First-principles data

At the r²SCAN molecular dynamics level, the recoil ejection of InF from the surface of fluorinated bixbyite In2O3(111), with 10.1 F per nm² (outward normal kick, whole InF moiety with shared ligands, anchored by 2 In-O, 3 In-F and 1 F-In bonds, In 1.32 Å below the highest atom, 1.78 nm² cell, 0 K) (remark: not checked against measurements; it probably comes clear as an ion, and the cost of making it neutral is counted) shows an estimated outward translational kinetic energy of emitted InF₄ far from the surface, given a recoil of 11.77 eV of 0.06 eV.